{"compound": "cobalt disilicide", "space_group": "Fm-3m", "system": "fluorite-type structure, under a constant hydrostatic tension of 2 GPa, in tension along [100], other stresses relaxed, stress and strain counted from the hydrostatic state", "method": "DFT-r2SCAN", "remark": "run without spin, though a magnetic state lies lower at the highest stress; past the first instability in r2SCAN", "transverse strain (perpendicular to the load and to [010], at 60% tensile strain) [%]": -9.9, "transverse strain (perpendicular to the load and to [010], at 62.5% tensile strain) [%]": -10.0, "transverse strain (perpendicular to the load and to [010], at 65% tensile strain) [%]": -10.1}
{"compound": "LiTaO3", "space_group": "R3c", "system": "LiNbO3-type structure, in tension along [2-1-10], other stresses relaxed", "method": "DFT-r2SCAN", "transverse strain (along [01-10], at 10% tensile strain) [%]": -0.3, "transverse strain (along [01-10], at 12.5% tensile strain) [%]": -0.3, "transverse strain (along [01-10], at 15% tensile strain) [%]": -0.4}
{"compound": "Si", "space_group": "Fd-3m", "system": "ordered alloy with Zn on 1 of 16 Si sites, neutral Si15Zn cell of symmetry F-43m, in tension along [111], other stresses relaxed", "method": "DFT-r2SCAN", "transverse strain (perpendicular to the load and to [1-10], at 15% tensile strain) [%]": -2.6, "transverse strain (perpendicular to the load and to [1-10], at 17.5% tensile strain) [%]": -2.7, "transverse strain (perpendicular to the load and to [1-10], at 20% tensile strain) [%]": -2.9, "transverse strain (perpendicular to the load and to [1-10], at 22.5% tensile strain) [%]": -3.0}
{"compound": "germanium", "space_group": "Fd-3m", "system": "in tension along [210], other stresses relaxed", "method": "DFT-r2SCAN", "transverse strain (perpendicular to the load and to [001], at 15% tensile strain) [%]": -0.7, "transverse strain (perpendicular to the load and to [001], at 17.5% tensile strain) [%]": -0.5, "transverse strain (perpendicular to the load and to [001], at 20% tensile strain) [%]": -0.5, "transverse strain (perpendicular to the load and to [001], at 22.5% tensile strain) [%]": -0.5, "transverse strain (perpendicular to the load and to [001], at 25% tensile strain) [%]": -0.5, "transverse strain (perpendicular to the load and to [001], at 27.5% tensile strain) [%]": -0.7}
{"compound": "Ti", "space_group": "P63/mmc", "system": "in tension along [0001], other stresses relaxed", "method": "DFT-r2SCAN", "remark": "in r2SCAN the structure is unstable, or nearly so, even before it's strained", "transverse strain (perpendicular to the load and to [2-1-10], at 15% tensile strain) [%]": -4.0, "transverse strain (perpendicular to the load and to [2-1-10], at 17.5% tensile strain) [%]": -4.8, "transverse strain (perpendicular to the load and to [2-1-10], at 20% tensile strain) [%]": -5.5, "transverse strain (perpendicular to the load and to [2-1-10], at 22.5% tensile strain) [%]": -6.1, "transverse strain (perpendicular to the load and to [2-1-10], at 25% tensile strain) [%]": -6.5, "transverse strain (perpendicular to the load and to [2-1-10], at 27.5% tensile strain) [%]": -6.9}
{"compound": "NiAl", "space_group": "Pm-3m", "system": "under a constant hydrostatic pressure of 8 GPa, in tension along [100], other stresses relaxed, stress and strain counted from the hydrostatic state", "method": "DFT-r2SCAN", "transverse strain (perpendicular to the load and to [010], at 30% tensile strain) [%]": -9.8, "transverse strain (perpendicular to the load and to [010], at 32.5% tensile strain) [%]": -10.2, "transverse strain (perpendicular to the load and to [010], at 35% tensile strain) [%]": -10.5, "transverse strain (perpendicular to the load and to [010], at 37.5% tensile strain) [%]": -10.7}
{"compound": "indium phosphide", "space_group": "F-43m", "system": "under a constant hydrostatic pressure of 8 GPa, in tension along [100], other stresses relaxed, stress and strain counted from the hydrostatic state", "method": "DFT-r2SCAN", "transverse strain (perpendicular to the load and to [010], at 1% tensile strain) [%]": -0.4, "transverse strain (perpendicular to the load and to [010], at 2.5% tensile strain) [%]": -1.0, "transverse strain (perpendicular to the load and to [010], at 5% tensile strain) [%]": -2.0, "transverse strain (perpendicular to the load and to [010], at 7.5% tensile strain) [%]": -2.9, "transverse strain (perpendicular to the load and to [010], at 10% tensile strain) [%]": -3.7, "transverse strain (perpendicular to the load and to [010], at 12.5% tensile strain) [%]": -4.5}
{"compound": "copper", "space_group": "Fm-3m", "system": "in tension along [100], other stresses relaxed", "method": "DFT-r2SCAN", "remark": "past the first instability in r2SCAN", "transverse strain (along [010], at 25% tensile strain) [%]": -5.6, "transverse strain (along [010], at 25.6% tensile strain) [%]": -5.6, "transverse strain (along [010], at 26.2% tensile strain) [%]": -5.7, "transverse strain (along [010], at 27.5% tensile strain) [%]": -5.8, "transverse strain (along [010], at 30% tensile strain) [%]": -5.9, "transverse strain (along [010], at 32.5% tensile strain) [%]": -6.1}
{"compound": "Ta", "space_group": "Im-3m", "system": "in tension along [111], other stresses relaxed", "method": "DFT-r2SCAN", "transverse strain (along [1-10], at 1% tensile strain) [%]": -0.3, "transverse strain (along [1-10], at 2.5% tensile strain) [%]": -0.8, "transverse strain (along [1-10], at 5% tensile strain) [%]": -1.6, "transverse strain (along [1-10], at 7.5% tensile strain) [%]": -2.4, "transverse strain (along [1-10], at 8.8% tensile strain) [%]": -2.9}
{"compound": "platinum dialuminide", "space_group": "Fm-3m", "system": "fluorite-type structure, in tension along [111], other stresses relaxed", "method": "DFT-r2SCAN", "transverse strain (perpendicular to the load and to [1-10], at 1% tensile strain) [%]": -0.3, "transverse strain (perpendicular to the load and to [1-10], at 2.5% tensile strain) [%]": -0.9, "transverse strain (perpendicular to the load and to [1-10], at 5% tensile strain) [%]": -1.7, "transverse strain (perpendicular to the load and to [1-10], at 7.5% tensile strain) [%]": -2.5, "transverse strain (perpendicular to the load and to [1-10], at 10% tensile strain) [%]": -3.4, "transverse strain (perpendicular to the load and to [1-10], at 12.5% tensile strain) [%]": -4.3}
{"compound": "titanium nitride", "space_group": "Fm-3m", "system": "in tension along [100], other stresses relaxed", "method": "DFT-r2SCAN", "transverse strain (along [010], at 1% tensile strain) [%]": -0.2, "transverse strain (along [010], at 2.5% tensile strain) [%]": -0.4, "transverse strain (along [010], at 5% tensile strain) [%]": -0.8, "transverse strain (along [010], at 7.5% tensile strain) [%]": -1.1}
{"compound": "gallium arsenide", "space_group": "F-43m", "system": "ordered alloy formed by replacing 1 out of every 8 Ga atoms with C, neutral Ga7CAs8 cell of symmetry F-43m, in tension along [111], other stresses relaxed", "method": "DFT-r2SCAN", "remark": "the structure may change to another form before the highest stress; run without spin, though a magnetic state lies lower at the highest stress", "transverse strain (along [1-10], at 11.6% tensile strain) [%]": -1.6, "transverse strain (along [1-10], at 11.9% tensile strain) [%]": -1.7, "transverse strain (along [1-10], at 12.5% tensile strain) [%]": -1.6, "transverse strain (along [1-10], at 15% tensile strain) [%]": -1.7, "transverse strain (along [1-10], at 17.5% tensile strain) [%]": -1.7, "transverse strain (along [1-10], at 20% tensile strain) [%]": -1.8}